Computed values

compound  symmetry  system  functional  remark  ΔE$_{sub}$ [eV]
GeSiS4  I-4  Ga substituting for Ge, 1 in 5  PBE+D3  doubtful: it includes the strain energy of another functional's geometry  0.09
Hf$_{3}$ZrO$_{8}$  P$\bar{4}$2m, tetragonal  $\mathrm{Y_{Zr}}$, 1 in 4  DFT (PBEsol)  -  2.28
Sn2GeSi5  R3m  Al substituting for Si (next to 4 Si), 1 in 20  r2SCAN meta-GGA  -  0.27
ZrSn2S4Se2  P3m1  Nb substituting for Zr, 1 in 4  PBE+D3(BJ)  -  1.96